Calculations on LuCuO3 (space group Pbcm) (under +2.25% shear between [010] and [001]) with sX-LDA yield a theoretical energy gap of 2.5 eV.
With HSE, we obtain for Fe5Te4 (space group I4/m) a theoretical energy gap of 0.0 eV.
Calculations on K2CdH4 (space group I4/mmm) with GW (G0W0@PBEsol) yield a theoretical energy gap of 2.4 eV.
With HSE, we obtain for Mg2Zn2S3Se (space group R3m) a theoretical energy gap of 2.9 eV.